Simulation summary

Formula	Space group	Functional	Polycrystalline shear modulus in the Voigt-Reuss-Hill approximation [GPa]	Young's modulus (Voigt–Reuss–Hill average) [GPa]	Isotropic Poisson ratio (VRH)	Aggregate compressional wave velocity VP [km s⁻¹]	Speed of sound (shear waves, polycrystal) [km s⁻¹]	Debye temperature (elastic) [K]
ZnAuSc2	No. 123	MACE-MPA-0 (machine-learned potential)	37.44	95.88	0.280	4.022	2.222	274.9